HSE06 run on wurtzite AlN in P63mc, Na on Al's site, charge +2, spin 1, about C3v symmetry, nucleus: Al with 4 N at 1.87 to 1.91 Å, 3.25 Å from the atom with the most spin, mean of 3 alike (remark: the ground state is unsure; may be spin-contaminated; the isotropic part lacks core polarization) finished: principal ²⁷Al hyperfine coupling of smallest magnitude = 12.8 MHz, intermediate-magnitude principal component of A(²⁷Al) = 13.8 MHz, largest-magnitude principal value of the ²⁷Al hyperfine tensor = 15.1 MHz
BEEF-vdW on rev-vdW-DF2 geometries run on unmodified TiN (100) surface, ordered monolayer of the sulfonic acid C10H5F17O3S (R-SO3H → RSO3* + ½ H2, R = 1H,1H,2H,2H-perfluorodecyl), 3.74 molecules per nm², 2 per cell (remark: not checked against measurements) finished: monolayer formation energy per molecule from the uncoated substrate and the vapor (negative values favorable) = -3.35 eV, work function of the surface without the monolayer = 3.14 eV
DD-PBE0 on HSE06 geometries run on zincblende SiGe, Zn_{Si}, an ordered alloy, charge 0, spin 1, about C3v symmetry, nucleus: Zn with 4 Ge at 2.37 to 2.46 Å, part of the defect, 2.46 Å from the atom with the most spin (remark: probably depends on the cell's size; rough, as it's sensitive to the k-mesh) finished: ⁶⁷Zn quadrupolar coupling constant CQ = -17.7 MHz
HISS run on zinc-blende ZnSe in F-43m, Se on Zn's site, net spin 0 μB at charge 0 and 1 μB at charge -1 (remark: this method missed its lab check) finished: (-/0) acceptor level above the valence band = 2.05 eV, (-/0) acceptor level below the conduction band = 0.81 eV
HSE06 run on beta-gallium oxide, (Si_{Ga}–C_{O}) defect complex, charge 0, spin 1/2, on the Ga site with 4 O at a mean 1.84 Å and the O site with 3 Ga at a mean 1.87 Å, about C1 symmetry, nucleus: Ga with 3 O at 1.86 to 1.91 Å and 1 C at 1.89 Å, 1.89 Å from the atom with the most spin (remark: the isotropic part lacks core polarization) finished: ⁶⁹Ga isotropic hyperfine coupling = -178 MHz, Ga-69 dipolar hyperfine constant A_dip (A∥ = A_iso + 2A_dip) = 5.60 MHz
r2SCAN run on amorphous In-Ga-O with In:Ga = 2:1, O atom (bonded to 3 In and 1 Ga at 1.93 to 2.44 Å), defect-free, quenched sample 6 (remark: such values missed their lab check; a learned potential made the glass) finished: ¹⁷O C_Q = 2.16 MHz, asymmetry parameter η of the electric field gradient tensor = 0.64
r2SCAN on r2SCAN+rVV10 geometries run on hydroxylated hexagonal La2O3(0001), with 10.0 OH per nm², surface O atom (bonded to 3 La, and to Hf of the adsorbate; 1.0 Å below the adsorbate-free surface's top heavy atom) beside the adsorbed product of the step O-Hf(C5H5)(NMe2)2* + H2O → O-Hf(C5H5)(NMe2)(OH)* + HNMe2 (earlier: HfCp(NMe2)3 binds at O-H and loses NMe2 as HNMe2), coverage 0.83 per nm² (remark: one of several forms of this termination; the surface is metastable, as it has a lower form; the product may have lower forms; a little less sure, as it converged slowly) finished: Bader atomic charge q(O) in the core-hole final state, hole charge counted = -0.81 e
r2SCAN run on fcc Al Σ3(112)[11̄0] symmetric tilt GB with Cu solute, substituting for Al, 1.28 solute atoms per nm² (remark: the solute changed the boundary's structure) finished: closest Cu-Al approach = 2.61 Å, segregation-induced normal expansion of the grain boundary, relative to the undecorated boundary = -0.34 Å
PBEsol on HSE06 geometries run on HfO₂/SiO₂/Si(001), O vacancy (charge 0; 1.6 Å into the amorphous HfO2 from the SiO2/HfO2 interface nearest the channel's upper face; nearest its centre are O at 1.4 Å, O at 1.6 Å and Hf at 2.0 Å) in a stack (remark: atoms' shifts narrowly missed their lab check; one small model of the interface; atoms move off their sites; the defect has rebonded away from its first site) finished: initial-state O 1s binding energy shift due to the defect, for a single atom 1.4 Å from the defect centre = 0.03 eV, initial-state O 1s binding energy shift due to the defect, for a single atom 1.6 Å from the defect centre = -0.51 eV, initial-state Hf 4f binding energy shift due to the defect, for a single atom 2.0 Å from the defect centre = -0.35 eV, initial-state O 1s binding energy shift due to the defect, for a single atom 2.5 Å from the defect centre = -0.68 eV, initial-state Hf 4f binding energy shift due to the defect, for a single atom 2.5 Å from the defect centre = -0.58 eV, initial-state Hf 4f binding energy shift due to the defect, for a single atom 2.6 Å from the defect centre = -0.30 eV
r2SCAN+rVV10//rev-vdW-DF2 run on Ni(tmeda)Cl₂(ads) + AlI₃(ads) → Ni(tmeda)Cl(ads) + AlClI₃(ads) on Ni₂Al₃(101̄1) with Al termination, tmeda: tetramethylethylenediamine (remark: the same calculation in rev-vdW-DF2 missed its lab check; further bonds break past the saddle) finished: activation energy relative to the separately adsorbed reactants = 0.39 eV
r2SCAN run on bixbyite indium oxide, (Va_{O}–Mg_{In}) defect complex, on the In site with 6 O neighbours at a mean 2.19 Å, net spin 1 μB at charge +2 and 0 μB at charge +1, in a metastable form at charge +1 (remark: one charge would lose its carrier to a band; depends on the cell's size) finished: mass-weighted structural difference ΔQ = (Σ mi ΔR_i²)^½ between charge states +2 and +1 = 0.94 amu^½ Å, maximum atomic displacement between charge states +2 and +1 = 0.06 Å
PBEsol ΔSCF on r2SCAN+rVV10 geometries run on bare anatase TiO2(101), surface O atom (bonded to 2 Ti, and to O of the adsorbate; 0.1 Å above the adsorbate-free surface's top heavy atom) beside adsorbed atomic O, coverage 0.86 per nm² finished: binding energy Eb of the oxygen 1s level with respect to the vacuum level of the surface without adsorbates (calibrated to one measured line) = 538.20 eV, XPS chemical shift of O 1s from the substrate component = 2.53 eV
r2SCAN run on h-boron nitride, (C_{B}–Be_{B}) defect complex, at the measured lattice, charge 0, Cs symmetry, local vibrational mode: the only one (remark: may lie within the host's longitudinal optical band) finished: wave number within the harmonic approximation = 1563 cm⁻¹
RPBE on r2SCAN geometries run on Zr_W in a-WSi₂, mean over sites (remark: not checked against measurements; a learned potential made the glass) finished: E_f of the substitutional defect relative to bulk Zr and bulk W = -0.47 eV
DD-RSH-CAM run on ScAl7N8 in Cm, Ca on Al's site, an ordered alloy, on the 2a site with 4 N neighbours at a mean 1.91 Å (remark: this charge state isn't settled) finished: shortest Ca–N separation, defect charge -1 = 2.19 Å, off-center displacement of Ca (charge state -1) = 0.03 Å
r2SCAN ΔSCF run on amorphous In-Ga-O with In:Ga = 1:1, O atom (neighbours Ga at 1.87 Å (which has 4 O), In at 2.00 Å (4 O), In at 2.25 Å (5 O); 2.16 Å from the defect) at an O vacancy (charge +2; the missing O was bonded to 3 In and 1 Ga; nearest metals In at 2.3 Å, Ga at 2.4 Å, In at 2.6 Å, In at 2.8 Å and In at 3.8 Å) (remark: not checked against measurements; a learned potential made the glass; without the cell's charged background, about 0.2 eV higher per unit of positive charge) finished: O 1s XPS binding energy shift vs. the mean over O atoms in the defect-free film = 0.57 eV